Computed values

| Compound | Symmetry | System | Theory | Remark | Result |
|---|---|---|---|---|---|
| S substituted for the threefold N of a dangling bond backed by two Si and one Ga, near the interface of Si₃N₄ with the polar faces of GaN | - | 1.3 Å deep in a-Si₃N₄ on Ga-face GaN (0001), interface 1 | HISS | one site in one model; shallow levels aren't counted | stable charge across the gap of GaN 0.00 e |
| wurtzite GaN | P63mc | Fe on Ga's site next to interstitial H, in its lowest form at each charge | HSE | not checked against measurements | change in formation energy at a hydrostatic volume change of -1.5% (charge 0) 144 meV; change in formation energy at a hydrostatic volume change of +1.5% (charge 0) -142 meV; change in formation energy at -2% biaxial strain in the (001) plane (charge 0) 302 meV; change in formation energy at +2% biaxial strain in the (001) plane (charge 0) -339 meV; change in formation energy at -1% strain under uniaxial stress along [100] in the most favourable orientation (charge 0) 28 meV; change in formation energy at +1% strain under uniaxial stress along [100] in the most favourable orientation (charge 0) -71 meV |